Simulation summary

PET-MAD-S 1.6 (machine-learned potential) run on LaAg₂AlPb (I4mm), I4mm ordering, 50% unlike pairs finished: energy difference ΔE with respect to the P4/mmm ordered configuration = -11.39 meV/atom
r2SCAN run on CaSnS2 (R-3m) finished: energy difference ΔE with respect to the P4/mmm ordered configuration = 44.69 meV/atom